Calculated properties

Nb4WSi3 (I4/mcm), (211) surface; r2SCAN meta-GGA; surface energy per unit area: 2.52 J m⁻²
La5Si3O13 (P6_3/m), (10-11)-oriented surface; r2SCAN meta-GGA; surface energy per unit area: 0.81 J m⁻²
BeSiF6 (R-3), (11-20) surface; r2SCAN meta-GGA; surface energy per unit area: 0.42 J m⁻²
Na3W2O7 (P4_2/mnm); r2SCAN+rVV10; lowest of the three principal plasma energies: 0.27 eV; principal plasma energy ratio ħω_p,mid/ħω_p,max: 1; solar-weighted absorptance of a planar surface: 65 %; light transmittance τv of a layer of thickness 10 nm under daylight illumination: 97 %; Q_LSP (−ε′/ε″) at 633 nm: 0.00; optical reflectance for 633 nm light: 6 %
ε-dititanium nitride; DFT (PBEsol); shear modulus: 128 GPa; Young's modulus: 321 GPa
vanadium pentoxide (C2/m), temperature: 300; r2SCAN+U+rVV10; κph ∥ c (300 K, BTE, r2SCAN with Hubbard U): 1.34 W/(m·K) [experiment: V2O5 (Pmmn): thermal conductivity 4.4 W/(m K) (298 K)]
Ca2SnSiO4I2 (P-1); r2SCAN+rVV10; shear modulus: 16 GPa; Young's modulus: 41 GPa
RuSi2 (P4/mmm); r2SCAN meta-GGA; shear modulus: 110 GPa; Young's modulus: 278 GPa